Calculated properties

BaRh6Ge4 (space group P-6m2), neutral Ge interstitial, 33-atom cell; r2SCAN+SOC; average DOS within approximately ±0.4 eV of the Fermi level 0.379 states/eV per atom
MnTi2Ba3O9 (space group P-3m1, no. 164), neutral O self-interstitial (O_i), periodic cell with 45 atoms; r²SCAN; total magnetization of the cell 9 μB; highest spin magnetic moment among all atomic sites 2.593 μB
VAg2KO4 (space group I-42m, no. 121); mBEEF (remark: doubtful: it includes the strain energy of another functional's geometry); heat of formation -1.66 eV atom⁻¹
Ca2Co3O8 (space group C2/m); r²SCAN; average DOS within approximately ±0.4 eV of the Fermi level 0.270 states/eV per atom; DOS spin polarization near EF -96.56 %; highest spin magnetic moment among all atomic sites 0.720 μB